Simulation summary

monoclinic AsS$_2$ (C2/m, no. 12) by rev-vdW-DF2 → shortest interatomic distance involving As 2.269 Å